Compound; Symmetry; Case; Theory; Remark; Result
RhCuAl2; P4/mmm; substitutional Fe impurity at the Rh site, 25% Fe; GGA-PBE; -; "lattice parameter along the a axis 2.988 Å; unit cell dimension c 5.970 Å; average distance from the impurity site to the 8 nearest atoms 2.531 Å; relative change in mean atomic volume -1.768 %"
Na4SSe; P4/mmm; (101) facet, 3.8 Å film; HSE06@PBE; -; ionization potential (IP) 4.62 eV
Mo2SSe2Te; P3m1; substitutional Sb impurity at the Se site (site 1 of 2), 1 in 8; r²SCAN; doubtful: it includes the strain energy of another functional's geometry; substitution energy E_sub 2.05 eV
Mg2SnSiN4; I-4; substitutional Cu impurity at the Mg site (site 1 of 2), 1 in 8; BLYP; doubtful: it includes the strain energy of another functional's geometry; substitution energy E_sub 3.63 eV
indium monoiodide; Cmcm; (001) facet, 7.0 Å film; HSE; -; ionization potential (IP) 5.57 eV
Pd2Ni3; C2/m; -; PET-OMat-S (machine-learned potential); -; frequency of the lowest Γ-point optical mode (negative values denote imaginary frequencies) 104.4 cm^-1
Sc3Ga2N5; C2/m; -; DFT-LDA; -; average electron effective mass 0.46 m_e
delta′-dititanium nitride; -; (001) facet, 8.8 Å film; DFT-LDA; -; electronic density of states near the Fermi level (within about 0.2 eV) 0.543 states/eV per atom
HfZrCo2Ni2Si4; C2/m; -; DFT-LDA; -; formation energy from the elements -0.87 eV/atom
ScInAlGaO6; R3; -; DFT-LDA; -; calculated energy band gap 3.20 eV
GaAlAs2; Pmn21; (100) facet, 4.0 Å film; r²SCAN; -; EA 3.62 eV
cubic boron monoarsenide; F-43m; (110) facet, 13.5 Å film; PET-MAD-S 1.6 (machine-learned potential); -; surface formation energy 1.60 J/m²